First-principles data

[rev-vdW-DF2] overall reaction TiI4 (g) + 2SiH3N(CH3)2 (g) → TiSi (s) + SiI4 (g) + 2HN(CH3)2 (g) + 2H2 (g) (remark: this method missed its lab check, putting depositions too far uphill): E_elec(products) − E_elec(reactants) = 0.61 eV, free energy of reaction, ΔGr, at 200 °C and a partial pressure of 1 bar for each gas = -0.26 eV, free energy of reaction, ΔGr, at 300 °C and a partial pressure of 1 bar for each gas = -0.45 eV, free energy of reaction, ΔGr, at 400 °C and a partial pressure of 1 bar for each gas = -0.64 eV
[PBEsol on r²SCAN+rVV10 geometries] capacitor at V = 0 (film: wurtzite Al0.67Sc0.33N (0001), both electrodes: TiN (111) with Ti termination), 8 cation planes thick, ordered alloy with zigzag chains of the rarer cation, rock-salt TiN strained to fit the film, abrupt single-domain model, with Ru in place of the metal of the electrode's first plane at its top interface (remark: not checked against measurements; the electrode is strained by up to 5.6%; an electrode reconstructed; such voltages were far off in lab checks, mostly with the wrong sign): Vbi at D = 0 (top electron barrier minus bottom) = 0.50 V
[GGA-PBEsol] (101) surface of α-cristobalite SiO2 with 4.9 Q³ silanols/nm², band of the O-H stretch of weakly hydrogen-bonded OH bonded to Si (the higher in wavenumber of 2 such; 2 modes per cell) at the reacting site before the step O-H* + SiMe2(NMe2)2 → O-SiMe2(NMe2)* + HNMe2, cell area 1.6 nm²: mean bond length ⟨r⟩ of the stretching bonds = 0.979 angstrom
[optB88-vdW on rev-vdW-DF2 geometries] bare Ta(110), ordered monolayer of the phosphonic acid C6H7O3P (R-PO(OH)2 → RPO3H* + ½ H2, R = phenyl), 3.72 molecules per nm², 2 per cell (remark: this kind of calculation missed its lab check; such changes were mostly too negative; noisy by about 0.05 eV; a ring has leant over, and binds through its carbons): work-function modification Δϕ due to the coating = -0.93 eV
[HSE06 ΔSCF] HfO2/Ge(001) stack, added P atom (bonded to 1 O at 1.69 Å and 2 Ge at 2.40 to 2.44 Å; 0.3 Å into the Ge from the interface) at a Ge dangling bond (backed by two Ge and one O) with P in place of the Ge (charge 0; 0.3 Å into the Ge from the interface) in a stack (remark: atoms' shifts narrowly missed their lab check; one small model of the interface; includes a wider rearrangement of the stack): P 2p3/2 BE (vs. Ge VBM, calibrated to one measured peak) = 130.08 eV
[r²SCAN] In-Ga-O in the amorphous phase (In:Ga at. ratio 2:1), O atom (bonded to 1 In and 2 Ga; 3.25 Å from the defect) at interstitial H (charge +1; as a hydroxyl; nearest metals Ga at 2.4 Å, In at 2.6 Å, Ga at 2.7 Å, In at 2.7 Å and Ga at 2.8 Å) (remark: not checked against measurements; a learned potential made the glass; without the cell's charged background, about 0.2 eV higher per unit of positive charge; with the core hole its sign may differ): initial-state contribution to the O 1s binding energy shift from the average over O atoms in the defect-free film = 0.05 eV, change in the atom's initial-state O 1s binding energy on introducing the defect = 0.29 eV
[LAK with a full core hole on r²SCAN geometries] amorphous Ga2O3, O atom (neighbours Ga at 1.82 Å (which has 4 O), Ga at 1.86 Å (4 O), Ga at 2.13 Å (5 O)), defect-free, quenched sample 6, rearranged to a lower form, 1 eV broadening, energy scale calibrated to ZnO's measured peak (remark: such values missed their lab check; a learned potential made the glass): O K-edge absorption onset at a cross section of 0.25 Mb = 531.99 eV, O K-edge XAS centroid (528–548 eV) = 538.77 eV, position of the 1st of 2 absorption peaks at the O K edge = 535.3 eV, energy of the 2nd of 2 peaks in the O K-edge XANES = 538.5 eV
[LAK on r²SCAN geometries] amorphous In-Ga-Zn-O (In:Ga:Zn = 3:1:1), Zn atom (bonded to 5 O; 3.93 Å from the defect) at interstitial H (charge -1; as H on metal; nearest metals In at 1.8 Å, In at 2.3 Å, In at 2.7 Å, In at 3.0 Å and Ga at 3.2 Å) (remark: such values missed their lab check; a learned potential made the glass; usually not the lowest form at this charge): ⁶⁷Zn C_Q = -24.8 MHz
[r²SCAN] amorphous In-Ga-Zn oxide (In:Ga:Zn = 3:2:1), O atom (bonded to 2 In and 2 Ga; 2.87 Å from the defect) at an O vacancy holding one H (charge -1; as H on metal; the missing O was bonded to 1 In, 1 Ga and 2 Zn; nearest metals Ga at 1.8 Å, Zn at 1.8 Å, In at 2.4 Å, Zn at 2.4 Å and Ga at 2.6 Å) (remark: such values missed their lab check; a learned potential made the glass; it may ionize in a larger cell; metals trap two of the electrons, and in HSE06 such forms are almost never as stable as charge +1): ¹⁷O quadrupolar coupling constant C_Q = -3.82 MHz, asymmetry parameter of the nuclear quadrupole interaction = 0.09
[HSE] cubic yttrium oxide (space group Ia-3, No. 206), zirconium on the yttrium site neighboring fluorine on the oxygen site, charge -1, spin 1/2, on the Y site with 6 O at a mean 2.28 Å, about C1 symmetry, nucleus: Y with 6 O at 2.24 to 2.39 Å, 3.77 Å from the atom with the most spin (remark: hardly checked against measurements for such a metal; the orbital term is left out, and may be large; the isotropic part lacks core polarization): isotropic part of the ⁸⁹Y hyperfine tensor = -26.9 MHz, axial component b of the ⁸⁹Y hyperfine tensor (where A∥ = a + 2b) = -3.00 MHz
[RPBE//r²SCAN+rVV10] initially bare GaAs(110), after adsorbing 4.4 Br per nm², reaction Br(g) → Br(surface), 1.35 nm² cell (remark: r2SCAN+rVV10 missed its lab check on metals; a rebuilt layer, which a real surface needn't reach): mean reaction energy between zero coverage and this coverage = -2.26 eV
[vdW-DF2] B2H6 adsorbed on the clean Pd(111) surface, coverage 0.95 per nm², reacted: split into B2H5 (on Pd) and H (on Pd), 2 B-H bonds opened (remark: the same calculation in r2SCAN+rVV10 missed its lab check; other products may be lower): reactive adsorption energy E_ads vs. gas-phase adsorbate (more negative = stronger binding) = -0.44 eV
[ωB97X-D3(BJ)] transition state for conversion of GeCl2(OH)2 and H2O into GeCl(OH)3 and HCl by homogeneous vapor-phase protonolysis, along the singlet reaction coordinate: forming H–Cl bond length = 1.84 angstrom, MBO(H···Cl) for the bond being formed = 0.28
[DFT-LDA] polar Pca2₁ phase of Hf0.5Zr0.5O2 with 6.25 cat.% Sr and compensating vacancies on 3.12% of O sites, (001) film, equibiaxial strain +2%, one SQS realization (Hf15Zr15Sr2O62), lowest unconstrained path found for polarization switching in 32 f.u. (remark: not checked against measurements; the path passes a structure below both polar states): activation barrier for ferroelectric switching = 27.9 meV per formula unit
[ωB97X-D3(BJ)] transition state of the gas-phase protolysis Si(CH3)(N(CH3)2)(OCH3)2 + CH3OH → Si(N(CH3)2)(OCH3)3 + CH4, along the singlet reaction coordinate: imaginary-mode wavenumber (magnitude) = 1268 1/cm, internuclear distance R(Si–H) of the additional bond between the two reactant fragments = 1.87 angstrom, MBO of the extra Si–H bond between the two reactants = 0.14, Hirshfeld partial charge summed over the first reactant's atoms = -0.05 e
[r²SCAN+rVV10] Si0.5Ge0.5(100)-(2×1), with one H on each dimer atom, etch step (*Ge)(*Si)Ge(OH)2 + H2O(g) + H2O(g) → (*Ge)Ge(OH)3 + *SiH + H2O(g) (H2O breaking the Ge-Si back bond, with a second H2O as the proton's relay; once the site has reacted with 1 H2O), at the Ge that starts bonded to O at 1.79, O at 1.80, Si at 2.40 and Ge at 2.44 Å, whose 2.40 Å bond breaks, 1.22 nm² cell (remark: one random arrangement of the alloy): length of the newly formed Ge–O bond in the product = 1.79 angstrom, length of the newly formed Si–H bond in the product = 1.49 angstrom
[PBEsol on HSE06 geometries] h-boron nitride, nitrogen on the boron site neighboring nitrogen on the boron site, at the measured lattice, charge -1, spin 1/2, about C1 symmetry, nucleus: B with 3 N at 1.45 to 1.48 Å, 2.49 Å from the atom with the most spin (remark: a lower, rearranged state exists): ¹¹B isotropic HFCC = 10.4 MHz, axial part b of the boron-11 hyperfine tensor (where A∥ = a + 2b) = 3.20 MHz, CQ(¹¹B) = 2.99 MHz, integrated spin magnetization in the atom's Voronoi volume = 0.048 electrons
[RPBE//rev-vdW-DF2] H2 adsorbed on the Si-terminated Mo3Si(110) surface precovered with 8.9 Si atoms/nm², surface cell area 1.35 nm² (remark: the same calculation in rev-vdW-DF2 missed its lab check on clean surfaces): ΔE_ads (negative for stable adsorption) = 0.02 eV
[transition-state theory on RPBE with PBEsol's prefactor] isolated Ru_ad on Pt(111) (biaxial tension, ε = 3%) (remark: not checked against measurements): per-path rate constant for hopping in the lowest-barrier direction at 25 °C = 150000 s⁻¹, per-path rate constant for hopping in the lowest-barrier direction at 100 °C = 4.8e+06 s⁻¹, per-path rate constant for hopping in the lowest-barrier direction at 250 °C = 2.5e+08 s⁻¹, per-path rate constant for hopping in the lowest-barrier direction at 400 °C = 2.2e+09 s⁻¹
[r²SCAN] baddeleyite (zirconia), hydrogen interstitial neighboring niobium on the zirconium site, charge 0, atom: Nb with 1 H at 1.71 Å and 7 O at 1.96 to 2.31 Å, part of the defect: ground-state Bader charge of Nb = 2.62 e
[RPBE//rev-vdW-DF2] reaction Mo(C6H6)2* → Mo(cyclo[CCHCHCHCHCH])(C6H6)* + H* on Mo(321) precovered with 10.8 NH per nm², surface cell area 1.67 nm² (remark: an adsorbed state may be short-lived; it may split as it lands; the reactant is unbound in this method, so this means little): activation energy (Ea) relative to the adsorbed reactant state = 1.08 eV
[r²SCAN] Cd substituting for Ti at the (11-21)[1-100] symmetric tilt grain boundary in hcp Ti, 1 Cd per 0.25 nm² of GB, tension ⊥ GB, 0 K, fixed lateral cell, 36-site bicrystal, min. lateral size 5.1 Å, GB–GB distance 13 Å (remark: not checked against measurements; a lower structure of the boundary may exist; the cell's two boundaries interact; the boundary hardly binds this guest, so it's unlikely to reach this coverage; a lower magnetic state may have been missed): ideal tensile strength change vs. pristine GB = -21.0 %
[r²SCAN-D4//ωB97X-D3(BJ)] gaseous Ni(CH3S)Cp (remark: the singlet is spin-contaminated, so the true gap may be twice this): ΔEST (singlet minus triplet) = 29.0 kJ/mol
[HSE06-D3(BJ)//r²SCAN+rVV10] crystalline SnF4 (space group I4/mmm), etch reaction SnF4(s) + N2H4(g) → SnF4(N2H4)(g) (remark: only r2SCAN+rVV10 has a lab check's verdict): overall reaction energy per atom removed = 0.44 eV
[r²SCAN] B substituting for Si at the tetragonal WSi2(110)/Ti-terminated TiN(111) coincidence interface, one solute atom per 0.71 nm², with TiN strained 1.2% and 0.4% to fit a 4:9 surface-cell match at 0.2° rotation (remark: not checked against measurements; an idealized interface, with no sites tried inside the TiN; the conductor would break within itself first): energy to move a solute from a substitutional site in bulk WSi2 to the WSi2 fracture surface (negative if bound) = 0.01 eV
[r²SCAN] amorphous In-Ga-Zn-O (In:Ga:Zn = 1:2:1), O atom (bonded to 3 Ga; 2.24 Å from the defect) at interstitial H (charge -1; as a hydroxyl; nearest metals Ga at 2.5 Å, In at 2.7 Å, In at 3.0 Å, Ga at 3.1 Å and Zn at 3.1 Å) (remark: such values missed their lab check; a learned potential made the glass; it may ionize in a larger cell; metals trap two of the electrons, and in HSE06 such forms are almost never as stable as charge +1): ¹⁷O quadrupolar coupling constant C_Q = 3.30 MHz, asymmetry parameter of the nuclear quadrupole interaction = 0.80
[r²SCAN ΔSCF] 4H-SiC (space group P63mc), Be on C's site, 4H polytype, charge -2, on the C site with 4 Si at 1.89 Å, atom: C with 4 Si at 1.84 to 1.91 Å, 3.1 Å from the defect (remark: such values missed their lab check; metastable, as the same atoms form a lower defect): C 1s XPS chemical shift vs. the equivalent site in the defect-free crystal = -0.98 eV, C 1s core-level shift with respect to the site-averaged pristine bulk value = -0.96 eV, initial-state component of the carbon 1s XPS chemical shift, referenced to the same crystallographic site in the defect-free host = -0.94 eV, final-state relaxation contribution to the C 1s BE shift from the perfect-lattice value at the same site = -0.04 eV
[r²SCAN ΔSCF on r²SCAN+rVV10 geometries] Rh(111) (clean surface), C atom (in C6H18HfN3; bonded to 3 H and N; C-N 1.45 Å) of the adsorbed product of the step Hf(NMe2)4 → Hf(NMe2)3* + NMe2*, adsorption density 1.01 nm⁻² (remark: not checked against measurements; the product may have lower forms): initial-state part of the C 1s shift (relative to C bonded to 3 H and N in gaseous Hf(NMe2)4, a mean over 8 such atoms, after adding the adsorbate-free surface's work function) = 1.56 eV
[PBEsol on r²SCAN geometries] ZrN (space group Fm-3m), Ge on Zr's site (remark: not checked against measurements): Ge impurity formation energy, referenced to bulk Ge and bulk Zr = 5.36 eV
[r²SCAN on HSE06 geometries] disilicon dinitride oxide (space group Cmc2_1, No. 36), cobalt on the silicon site, charge -2, spin 3/2, about C1 symmetry, nucleus: N with 2 Si at 1.65 Å and 1 Co at 1.96 Å, 1.96 Å from the atom with the most spin, the higher in isotropic coupling's size of 2 such: CQ(¹⁴N) = -1.15 MHz, integrated spin magnetization in the atom's Voronoi volume = 0.070 electrons
[PBEsol ΔSCF on r²SCAN+rVV10 geometries] hydroxylated m-HfO2(-111) slab with 2.3 singly coordinated and 2.3 bridge-bonded OH groups per nm² of surface, O atom (in C6H14O2Ti; bonded to C and Ti) of the adsorbed product of the step O-H* + O-Ti(OiPr)3* → (O)2Ti(OiPr)2* + iPrOH (earlier: Ti(OiPr)4 binds at O-H and loses OiPr as iPrOH), adsorption density 0.76 nm⁻² (remark: not checked against measurements; the product may have lower forms): O 1s XPS binding-energy shift w.r.t. O bonded to C and Ti in gas-phase Ti[OCH(CH3)2]4 = -0.12 eV
[rev-vdW-DF2] InGaZnO4 (amorphous, surface OH: 6.9 nm⁻²), band of the O-H stretch of OH bonded to two Zn (one mode per cell) at the reacting site before the step O-H* + WF6 → O-WF5* + HF, cell area 1.2 nm² (remark: one small patch, and a learned potential made the glass): mean bond length ⟨r⟩ of the stretching bonds = 0.982 angstrom